Crystal & Space group & Theory & Refractive index in the long-wavelength limit & ε$_∞$ & n at 589 nm & Birefringence Δn at long wavelengths & Double refraction for 589 nm light & Lowest photon energy with direct absorption coefficient α$_{dir}$ ≥ 1 μm⁻¹ [eV] \\
\hline
CsAmPS4 & P21/m & r2SCAN+rVV10 shifted to the HSE06 gap & 2.30 & 5.30 & 2.60 & 0.153 & 0.356 & 1.66 \\
Os2NBr8 & C2/m & r2SCAN+rVV10 shifted to the HSE06 gap & 3.76 & 14.2 & 1.95 & 1.890 & 2.220 & 0.86 \\